{"formula": "bixbyite In2O3", "case": "substitutional S impurity at the O site (S(O)), charge +1, spin 1/2, about C1 symmetry, nucleus: In with 6 O at 2.11 to 2.33 Å, 4.58 Å from the atom with the most spin", "xc": "r2SCAN on HSE06 geometries", "remark": "this charge is never the stable one", "quadrupolar coupling constant CQ of ¹¹⁵In [MHz]": 123, "Voronoi atomic spin population ρ [electrons]": 0.004}